{"formula": "polar orthorhombic Hf0.5Zr0.5O2 (space group 29) with cation-site Tm at 18.8% and compensating O vacancies on 4.69% of the O sublattice", "case": "stress-free, one quasi-random Hf13Zr13Tm6O61 cell", "xc": "r2SCAN+rVV10", "remark": "the polar phase is strongly distorted", "avg. polar displacement of anions vs. ideal fluorite lattice sites [Å]": 0.187}